rev-vdW-DF2 predicts that the band of the Si-O stretch of OH bonded to Si (mixed with the motion of the slab's own bonds; the lower in wavenumber of 2 such; 2 modes per cell) at the reacting site before the step O-HfCl3* + O → O-HfOCl2* + Cl (earlier: HfCl4 binds at O-H and loses Cl as HCl) on OH-terminated α-cristobalite SiO2(101) with 4.9 single Si-OH groups per nm² (cell covering 1.6 square nanometres) (remark: not checked against measurements) has an infrared intensity per cell for polarization perpendicular to the surface of 140 km/mol.

PBEsol gives the band of the Hf-N stretch of NH2 bonded to Hf (the higher in wavenumber of 2 such; one mode per cell) at the reacting site after the step N-HfCl2(NH2)* + NH3 → N-HfCl(NH2)2* + HCl (earlier: HfCl4 binds at N-H and loses Cl as HCl, then NH3 replaces the grafted group's Cl with NH2, releasing HCl) on NH2/NH-terminated β-Si3N4(0001) (6.0 NH2 nm⁻², 6.0 NH nm⁻²) (cell covering 1.5 square nanometres) (remark: not checked against measurements; the product may have lower forms; less sure, as it couples to atoms that were held; rough, from few k-points) an infrared intensity per cell, sum of the two in-plane polarizations of 330 km/mol.